Relaxed structures from a DFT study of an O vacancy near the interface of orthorhombic HfO2(100) on amorphous SiO2

They can include metastable forms and reference structures, such as a clean host or a free molecule. Learned potentials proposed many of the starting structures, and made any amorphous part.

A periodic cell (Hf100O347Si74, charge +2), relaxed in HSE06:
521
Lattice="11.312 11.2991 0 -11.2096 11.2991 0 0 0 25.829" pbc="T T T"
O -1.607 7.969 0.011
O -0.112 10.228 0.038
O -1.587 19.259 0.022
O -0.056 21.494 0.037
O 2.883 6.001 0.072
O -6.327 7.646 0.215
O 4.921 7.678 0.204
O -4.531 12.389 0.202
O 6.763 12.381 0.152
O 2.914 17.307 0.164
O 0.349 6.761 0.316
O -4.022 8.84 0.26
O 7.221 8.849 0.278
O -1.971 13.219 0.319
O 9.32 13.206 0.295
O 0.373 18.052 0.322
O -8.823 10.901 0.358
O 2.425 10.917 0.394
O 4.912 15.441 0.424
O -6.365 15.448 0.546
Hf -2.183 4.114 0.936
Hf 1.109 4.963 0.927
Hf -8.817 13.078 0.905
Hf 2.44 13.14 0.94
Hf 1.125 16.247 0.944
Hf -7.723 9.259 1.044
Hf -2.154 15.42 0.979
Hf 3.533 9.308 1.082
Hf 0.001 8.572 1.172
Hf 0.027 19.85 1.196
Hf 4.583 5.94 1.261
Hf -4.46 10.664 1.266
Hf 6.791 10.691 1.257
Hf 5.927 14.089 1.349
Hf 4.666 17.17 1.279
Hf -3.061 7.373 1.393
Hf -0.804 11.914 1.435
Hf 10.46 11.882 1.411
Hf -5.334 14.084 1.426
Hf -3.038 18.674 1.41
O -0.402 3.711 1.843
O -2.507 10.705 1.757
O 8.74 10.693 1.753
O 4.264 12.9 1.783
O -4.71 6.189 1.876
O 1.865 8.391 1.919
O -7.028 12.949 1.859
O -0.362 15.006 1.865
O -4.696 17.492 1.931
O 1.896 19.738 1.899
O 0.911 1.068 2.433
O 1.96 3.335 2.404
O 5.295 10.035 2.395
O -5.954 10.055 2.403
O 7.721 14.616 2.42
O 2.055 14.7 2.427
O 3.086 5.553 2.52
O -1.358 7.895 2.544
O 0.975 12.403 2.46
O -3.576 14.636 2.506
O -2.405 5.592 2.573
O -7.118 7.878 2.627
O -2.378 16.891 2.587
O -1.344 19.195 2.561
O 4.151 7.824 2.657
O -0.26 10.187 2.662
O 6.499 12.304 2.725
O 3.27 16.868 2.661
O -0.23 21.473 2.671
O -4.769 12.313 2.761
O 0.724 6.103 2.957
O -3.773 8.639 2.973
O 7.464 8.629 3.008
O -8.251 10.724 3.026
O 3.005 10.681 3.012
O 5.346 15.288 3.034
O 0.764 17.425 2.95
O -1.513 1.603 3.104
O -1.465 12.922 3.126
O -5.962 15.306 3.196
Hf 0.18 2.804 3.6
Hf -4.228 5.084 3.633
Hf 2.391 7.28 3.607
Hf -6.624 11.786 3.629
Hf 4.623 11.813 3.591
Hf 0.306 14.143 3.612
Hf 2.463 18.59 3.606
Hf -2.002 9.64 3.696
Hf 9.23 9.656 3.709
Hf -4.199 16.414 3.684
Hf 3.293 3.975 3.79
Hf -5.628 8.526 3.932
Hf -0.993 6.268 4.004
Hf 5.626 8.565 3.957
Hf -10.014 10.821 3.966
Hf 1.249 10.853 3.973
Hf 7.949 13.101 4.018
Hf 3.471 15.359 4.008
Hf -0.953 17.574 4.014
Hf -3.299 13.092 4.05
O -0.966 4.222 4.521
O -5.457 6.482 4.471
O 1.268 8.77 4.486
O -3.16 11.039 4.519
O 8.061 11.049 4.533
O 3.529 13.268 4.459
O -0.936 15.513 4.533
O 1.31 20.051 4.51
O 5.778 6.496 4.556
O -7.579 13.352 4.56
O 0.532 1.265 5.011
O -1.682 8.046 5.046
O -6.192 10.274 5.005
O 5.046 10.328 5.013
O 0.541 12.599 5.032
O 3.089 5.586 5.112
O 7.33 14.855 5.056
O 2.79 17.105 5.113
O -1.692 19.373 5.053
O 1.66 3.524 5.161
O -2.806 5.795 5.206
O -7.325 8.039 5.232
O 3.869 8.102 5.237
O -0.573 10.337 5.248
O 1.713 14.846 5.206
O -4.076 14.875 5.172
O -2.783 17.096 5.207
O -0.535 21.63 5.248
O 6.214 12.598 5.314
O -5.002 12.507 5.356
O 0.353 6.523 5.634
O -4.305 8.748 5.644
O 6.881 8.78 5.696
O -8.745 11.073 5.684
O 2.449 11.077 5.706
O 9.199 13.319 5.736
O 4.701 15.545 5.718
O 0.215 17.81 5.722
O -2.121 13.336 5.782
Hf 0.102 8.606 6.245
Hf -2.19 4.056 6.287
Hf 4.562 6.534 6.34
Hf -4.392 10.737 6.252
Hf 6.825 10.858 6.276
Hf -8.9 13.085 6.261
Hf 2.344 13.118 6.269
Hf -2.13 15.382 6.302
Hf 4.614 17.613 6.264
Hf 0.125 19.891 6.26
Hf 1.395 5.088 6.634
Hf -3.147 7.369 6.591
Hf -7.614 9.627 6.592
Hf 3.624 9.715 6.615
Hf -0.88 11.934 6.61
Hf 10.377 11.921 6.601
Hf -3.122 18.708 6.588
Hf 5.884 14.17 6.657
Hf 1.415 16.422 6.651
Hf -5.212 13.968 6.791
O -0.334 3.979 7.147
O -4.849 6.202 7.104
O 1.932 8.547 7.133
O -4.814 17.505 7.1
O 1.97 19.836 7.127
O -2.602 10.782 7.165
O 8.643 10.792 7.164
O 4.163 13.035 7.183
O -7.062 13.063 7.199
O -0.317 15.268 7.173
O 0.841 1.135 7.57
O 3.171 5.678 7.64
O -1.361 7.909 7.614
O -5.859 10.203 7.634
O 0.892 12.439 7.588
O -1.344 19.228 7.631
O 5.395 10.227 7.65
O 7.665 14.724 7.702
O 3.2 16.947 7.678
O -2.499 5.655 7.816
O -6.987 7.945 7.829
O 4.275 7.99 7.831
O -0.253 10.179 7.798
O -3.534 14.69 7.796
O -2.48 16.972 7.819
O -0.21 21.475 7.799
O 2.019 3.377 7.878
O 6.555 12.463 7.95
O 2.038 14.687 7.905
O -4.679 12.437 8.002
O -5.996 15.299 8.218
O 0.791 6.227 8.311
O -3.742 8.541 8.298
O 7.504 8.539 8.32
O 0.822 17.546 8.336
O -1.507 1.755 8.401
O -8.184 10.786 8.35
O 3.072 10.796 8.37
O -1.441 13.013 8.432
O 5.295 15.241 8.415
Hf 0.2 2.87 8.916
Hf -4.33 5.188 8.894
Hf 2.491 7.413 8.867
Hf -2.045 9.692 8.867
Hf 9.2 9.701 8.864
Hf 0.249 14.174 8.939
Hf -4.278 16.5 8.896
Hf 2.561 18.701 8.862
Hf -6.499 11.899 8.965
Hf 4.787 11.955 8.951
Hf -10.036 10.776 9.135
Hf 1.223 10.793 9.147
Hf -1.066 6.383 9.166
Hf -1.032 17.692 9.174
Hf 3.433 4.015 9.327
Hf -5.562 8.655 9.275
Hf 5.699 8.697 9.299
Hf 7.964 13.215 9.335
Hf 3.471 15.323 9.339
Hf -3.244 13.205 9.409
O 1.208 8.73 9.638
O 1.267 20.03 9.641
O -5.566 6.576 9.668
O 5.688 6.589 9.653
O -0.964 4.322 9.807
O -0.944 15.621 9.811
O 8.255 11.219 9.943
O -2.987 11.203 9.96
O -7.663 13.256 9.968
O 3.573 13.26 9.979
O 0.65 1.223 10.075
O 0.685 12.524 10.101
O 2.74 5.807 10.212
O -1.68 8.126 10.204
O -6.111 10.413 10.242
O 5.142 10.447 10.246
O 2.78 17.115 10.236
O -1.641 19.436 10.214
O -0.577 10.335 10.346
O -0.53 21.641 10.334
O -2.86 5.942 10.367
O -3.935 15.001 10.4
O 7.339 14.997 10.384
O -2.827 17.252 10.375
O -7.378 8.161 10.494
O 3.879 8.17 10.489
O 1.63 3.529 10.572
O -5.027 12.731 10.614
O 6.22 12.754 10.595
O 1.654 14.834 10.596
O -4.263 8.917 10.926
O 6.984 8.932 10.941
O 0.029 6.537 10.985
O -6.526 15.591 10.963
O 4.698 15.596 11.029
O 0.054 17.835 10.998
O -2.139 2.197 11.13
O -8.983 10.819 11.085
O 2.256 10.817 11.099
O -2.087 13.498 11.165
Hf 4.452 6.39 11.401
Hf 0.139 8.628 11.426
Hf 4.502 17.68 11.417
Hf 0.183 19.93 11.42
Hf -2.243 4.255 11.475
Hf -9.034 12.844 11.491
Hf 2.223 12.85 11.502
Hf -2.198 15.572 11.492
Hf -4.537 10.909 11.666
Hf 6.713 10.938 11.659
Hf -1.239 11.693 11.681
Hf 10.006 11.704 11.659
Hf 1.245 5.244 11.829
Hf -3.043 7.525 11.815
Hf 1.294 16.557 11.84
Hf -2.998 18.839 11.827
O -4.89 6.339 12.129
Hf -5.304 14.33 12.092
Hf 5.948 14.345 12.091
O -4.847 17.645 12.126
O 1.839 8.209 12.263
Hf -7.909 9.465 12.286
Hf 3.348 9.485 12.302
O 1.882 19.502 12.258
O -0.429 3.974 12.481
O -0.385 15.282 12.489
O 0.302 1.476 12.578
O -2.812 11.045 12.579
O 8.444 11.048 12.568
O 0.347 12.778 12.6
O 3.025 5.787 12.787
O 3.075 17.088 12.809
O -1.381 8.152 12.854
O -0.289 10.275 12.916
O -7.728 12.3 12.923
O 3.526 12.281 12.929
O -1.333 19.457 12.86
O -0.238 21.58 12.902
O -2.489 5.783 12.954
O -2.451 17.092 12.964
O -6.643 7.724 13.124
O 4.607 7.726 13.119
O -6.083 10.355 13.053
O 5.184 10.355 13.063
O -5.118 12.56 13.113
O 6.137 12.563 13.098
O 1.902 3.273 13.226
O 1.951 14.572 13.236
O -3.746 15.094 13.196
O 7.516 15.093 13.191
Si 0.292 2.86 13.39
Si 0.337 14.17 13.398
Si -5.164 7.208 13.54
Si 6.084 7.208 13.541
O 7.274 8.246 13.517
O -3.979 8.251 13.503
O -6.678 14.725 13.521
O 4.584 14.701 13.551
O 0.823 5.838 13.736
Si -6.42 11.807 13.757
Si 4.843 11.81 13.761
O 0.87 17.134 13.753
Si -0.942 9.241 14.002
Si -0.882 20.552 13.997
Si -3.45 5.14 14.119
O -8.533 9.841 14.142
Si -3.411 16.441 14.127
O 2.717 9.846 14.158
Si 3.171 3.503 14.348
Si 2.299 6.115 14.284
Si 2.347 17.405 14.3
Si 3.217 14.793 14.362
O -4.787 5.993 14.583
O -4.754 17.287 14.581
O -0.269 2.662 14.836
O 0.33 8.683 14.804
O -0.229 13.982 14.845
O 0.391 19.99 14.795
O 2.907 4.879 15.135
O -2.077 9.58 15.099
O 9.201 9.595 15.1
O 2.566 7.426 15.158
Si 1.895 8.906 15.165
O 2.95 16.167 15.153
O 2.625 18.722 15.16
Si 1.959 20.202 15.153
O -6.456 11.968 15.379
O 4.814 11.976 15.382
O -8.351 13.64 15.429
O 2.896 13.625 15.435
O -2.57 4.979 15.453
O -2.534 16.28 15.462
O 0.424 11.598 15.941
O -10.836 11.587 15.957
Si -0.25 1.752 16.173
Si -0.19 13.064 16.176
Si -7.119 13.124 16.338
Si 4.134 13.122 16.342
O -1.776 7.347 16.421
O -1.728 18.646 16.414
O -6.173 14.449 16.496
O 5.061 14.46 16.498
Si -2.075 8.934 16.602
O -1.736 12.86 16.589
O 9.509 12.857 16.568
Si -2.009 20.236 16.598
Si -1.877 5.764 16.703
O -9.43 9.515 16.665
O 1.808 9.523 16.677
Si -1.826 17.066 16.704
O -0.483 5.011 17.036
O -0.43 16.317 17.029
Si 0.57 10.468 17.119
Si 0.645 21.748 17.123
O 0.536 2.62 17.282
O 0.604 13.936 17.277
O -3.744 14.375 17.283
O 7.498 14.385 17.254
O -3.496 9.146 17.401
O 7.778 9.159 17.389
O -0.833 9.664 17.361
O -0.758 20.944 17.366
Si -5.201 14.885 17.713
Si 6.046 14.897 17.703
O -7.555 12.699 17.842
O 3.709 12.689 17.847
Si -2.549 13.472 17.838
Si 8.685 13.471 17.811
Si -0.228 3.796 18.091
O -2.667 5.565 18.078
Si -0.159 15.11 18.09
O -5.144 16.458 18.113
O 6.109 16.469 18.108
O -2.608 16.864 18.085
O -10.324 11.263 18.479
O 0.875 11.319 18.464
O -1.588 3.092 18.655
O -3.18 12.268 18.69
O 8.035 12.269 18.653
O -1.509 14.4 18.671
Si 7.059 8.917 18.85
Si -4.212 8.907 18.867
Si -3.961 5.808 18.972
O -5.683 14.059 19.011
O 5.572 14.072 19.005
Si -3.907 17.111 18.972
O -5.828 9.043 19.15
O 5.446 9.072 19.133
O 7.281 7.383 19.243
O 0.654 4.287 19.322
O -3.974 7.376 19.269
Si -6.983 13.154 19.308
Si 4.278 13.163 19.309
O 0.726 15.614 19.313
O 1.263 6.862 19.64
O 1.298 18.189 19.672
O -3.506 9.94 19.889
O 7.777 9.938 19.876
Si 0.326 10.917 19.929
Si 8.463 11.392 19.933
Si 0.375 22.226 19.934
O 0.559 9.34 19.979
O 10.041 11.274 19.969
Si -2.796 11.381 19.976
O -1.222 11.22 20.064
O -6.524 11.844 20.105
O 4.749 11.863 20.116
O 0.565 20.651 20.093
Si 1.136 5.409 20.341
Si 1.2 16.723 20.35
O -3.829 5.057 20.389
O -8.206 8.712 20.391
O 3.074 8.679 20.366
O -7.935 13.962 20.36
O 3.314 13.97 20.35
O -3.775 16.38 20.399
Si 1.535 8.203 20.506
Si -6.599 8.775 20.572
Si 4.677 8.784 20.552
Si 1.574 19.515 20.561
O 2.595 5.085 20.918
O 2.67 16.405 20.905
O 1.054 11.716 21.11
O -10.244 11.765 21.11
O 8.044 12.189 21.25
O 5.112 15.638 21.201
O -6.155 15.668 21.186
O -6.098 7.426 21.321
O 5.218 7.448 21.295
O -3.23 12.185 21.284
Si 3.549 3.902 21.4
Si 3.595 15.201 21.398
O 0.145 5.517 21.622
O 0.22 16.794 21.643
O -6.214 9.909 21.668
O 5.027 9.914 21.663
Si -6.542 11.476 21.682
Si 4.727 11.487 21.691
Si -4.654 15.93 21.671
Si 6.616 15.91 21.669
O 1.022 7.943 22.027
O 1.11 19.208 22.088
O -4.013 14.573 22.244
O 7.269 14.56 22.243
O -7.966 11.725 22.343
O 3.312 11.76 22.362
Si -4.001 12.98 22.416
Si 7.288 12.966 22.402
Si -9.535 11.951 22.527
Si 1.736 11.953 22.533
O -5.491 12.374 22.516
O 5.802 12.354 22.526
O -4.78 5.765 22.808
Si 0.416 6.63 22.771
Si 5.461 7.051 22.843
O -4.743 17.078 22.819
Si 0.484 17.891 22.809
Si -5.814 7.011 22.858
O 3.363 3.662 23.002
O 3.387 14.961 22.995
O 1.412 13.42 23.138
O 1.386 2.118 23.151
O 4.062 6.769 23.585
O -10.043 10.86 23.629
O 4.125 17.978 23.633
O -0.927 6.764 23.653
O -5.103 8.209 23.716
O 6.176 8.237 23.717
O 1.235 10.877 23.651
O -0.874 18.034 23.67
O 1.588 6.247 23.799
O -3.183 12.732 23.799
O 8.134 12.705 23.765
O 1.642 17.485 23.849
Si 2.515 2.833 24.102
Si 2.535 14.139 24.099
Si 2.796 6.984 24.594
Si 2.857 18.228 24.632
O -7.879 13.03 24.941
O 3.338 13.039 24.948
O 2.69 19.755 25.142
Si -1.113 6.426 25.238
O 2.615 8.489 25.165
Si -5.391 8.672 25.212
Si 5.863 8.703 25.209
Si -10.135 11.033 25.209
Si 1.129 11.069 25.23
Si -3.348 13.234 25.291
Si 7.953 13.222 25.251
Si -1.091 17.718 25.255
O 1.875 3.542 25.48
O -0.619 4.784 25.496
O 1.899 14.869 25.469
O -0.61 16.073 25.527
O -6.06 10.094 25.615
O 5.19 10.12 25.615
O 7.462 14.717 25.618
O 0.57 1.199 25.735
O -3.841 14.723 25.689
O -2.656 5.885 25.798
O 0.619 12.53 25.765
O -2.64 17.178 25.819
